Calculated properties

We ran r²SCAN on Pca2₁ HfO$_2$ with Ba on 3.12% and Mo on 3.12% of the cation sites (zero stress, one Hf$_{30}$BaMoO$_{64}$ special quasirandom structure (SQS)) (remark: not checked against measurements; uncertain, as one strain is very soft) and found that its VRH bulk modulus is 178 GPa and its arithmetic mean of the Voigt and Reuss shear moduli is 101 GPa.
We ran PBEsol on Pca2₁ HfO$_2$ with Al on 6.25% and Mo on 3.12% of the cation sites (zero stress, one Hf$_{29}$Al$_2$MoO$_{64}$ special quasirandom structure (SQS)) (remark: not checked against measurements; uncertain, as one strain is very soft) and found that its VRH bulk modulus is 191 GPa and its arithmetic mean of the Voigt and Reuss shear moduli is 101 GPa.
We ran r2SCAN+rVV10 on monoclinic Hf$_{0.5}$Zr$_{0.5}$O$_2$, space group P21/c, with Al on 12.5% and Mo on 6.25% of cation sites (zero stress, one Hf$_{13}$Zr$_{13}$Al$_4$Mo$_2$O$_{64}$ special quasirandom structure (SQS)) (remark: not checked against measurements) and found that its VRH bulk modulus is 202 GPa and its arithmetic mean of the Voigt and Reuss shear moduli is 79 GPa.
When tetragonal (P42/nmc) HfO$_2$ co-doped with 6.25 at.% Y and 3.12 at.% W (cation basis) (zero stress, one Hf$_{29}$Y$_2$WO$_{64}$ special quasirandom structure (SQS)) is calculated with r2SCAN+rVV10 (remark: not checked against measurements; the tetragonal cell is distorted, and is tetragonal only on average), the VRH bulk modulus is 165 GPa and the arithmetic mean of the Voigt and Reuss shear moduli is 54 GPa.
When La,Y-codoped polar orthorhombic (Pca2_1) HfO$_2$ with La on 3.12% and Y on 3.12% of the cation sites and compensating vacancies on 1.56% of the O sites (zero stress, one Hf$_{30}$LaYO$_{63}$ special quasirandom structure (SQS)) is calculated with r2SCAN+rVV10 (remark: not checked against measurements), the VRH bulk modulus is 214 GPa and the arithmetic mean of the Voigt and Reuss shear moduli is 111 GPa.
When Pca2₁ Hf$_{0.5}$Zr$_{0.5}$O$_2$ with Zn on 6.25% and W on 6.25% of the cation sites (zero stress, one Hf$_{14}$Zr$_{14}$Zn$_2$W$_2$O$_{64}$ special quasirandom structure (SQS)) is calculated with r²SCAN (remark: not checked against measurements), the VRH bulk modulus is 186 GPa and the arithmetic mean of the Voigt and Reuss shear moduli is 98 GPa.
When ZrO$_2$ in the polar orthorhombic Pca2_1 structure with Mg replacing 3.12% of the cations and O vacancies on 1.56% (compensating) and 3.12% (uncompensated) of the O sites (zero stress, one Zr$_{31}$MgO$_{61}$ special quasirandom structure (SQS)) is calculated with PBEsol (remark: not checked against measurements), the VRH bulk modulus is 193 GPa and the arithmetic mean of the Voigt and Reuss shear moduli is 90 GPa.
We ran LDA on Pca2₁ Hf$_{0.5}$Zr$_{0.5}$O$_2$ with Ba on 6.25% and Nb on 12.5% of the cation sites (zero stress, one Hf$_{13}$Zr$_{13}$Nb$_4$Ba$_2$O$_{64}$ special quasirandom structure (SQS)) (remark: not checked against measurements) and found that its VRH bulk modulus is 201 GPa and its arithmetic mean of the Voigt and Reuss shear moduli is 98 GPa.
We ran r²SCAN on polar orthorhombic (Pca21) HfO2 with Sc on 6.25% of the cation sites and V on 6.25% of the cation sites (stress-free, one quasi-random Hf28Sc2V2O64 cell) (remark: not checked against measurements; uncertain, as one strain is very soft) and found that its VRH bulk modulus is 170 GPa and its arithmetic mean of the Voigt and Reuss shear moduli is 91 GPa.
We ran PBEsol on polar orthorhombic (Pca21) HfO2 with Gd on 12.5% of the cation sites and F on 6.25% of the anion sites (stress-free, one quasi-random Hf28Gd4O60F4 cell) (remark: not checked against measurements) and found that its VRH bulk modulus is 211 GPa and its arithmetic mean of the Voigt and Reuss shear moduli is 100 GPa.
When Pca2₁ ZrO$_2$ with 6.25% Na on cation sites, compensated by vacancies on 4.69% of O sites (zero stress, one Zr$_{30}$Na$_2$O$_{61}$ special quasirandom structure (SQS)) is calculated with r2SCAN+rVV10 (remark: not checked against measurements), the VRH bulk modulus is 193 GPa and the arithmetic mean of the Voigt and Reuss shear moduli is 88 GPa.
We ran LDA on Pca2₁ Hf$_{0.75}$Zr$_{0.25}$O$_2$ with 6.25% Al on cation sites, compensated by vacancies on 1.56% of O sites (zero stress, one Hf$_{23}$Zr$_7$Al$_2$O$_{63}$ special quasirandom structure (SQS)) (remark: not checked against measurements) and found that its VRH bulk modulus is 217 GPa and its arithmetic mean of the Voigt and Reuss shear moduli is 95 GPa.